Calculated properties

According to r2SCAN+rVV10 with HSE06 band edges, a Br atom occupying a Se lattice site in Ga2Se4Te (I4/m) (in the growth that favours it most) has a defect formation energy of the +1 charge state for E_F at the valence band edge of 0.23 eV, a defect formation energy of the 0 charge state for E_F at the valence band edge of 1.70 eV and a defect formation energy of the -1 charge state for E_F at the valence band edge of 3.20 eV.